bixbyite In<sub>2</sub>O<sub>3</sub>, (Ga<sub>In</sub>–N<sub>O</sub>) defect complex, charge 0, spin 1/2, on the In site with 6 O at a mean 2.19 Å, about C1 symmetry, nucleus: In with 5 O at 2.15 to 2.23 Å and 1 N at 2.18 Å, 2.18 Å from the atom with the most spin | PBEsol on HSE06 geometries (remark: the sign means little, as η is near 1) | NQCC of ¹¹⁵In: 134 MHz